Q: What does DFT-r2SCAN give for Y2PtGe (P21/m)?
A: The reflectance (450 nm) is 41 %, the reflectance (550 nm) is 52 %, the reflectance (633 nm) is 52 % and the reflectance (650 nm) is 52 %.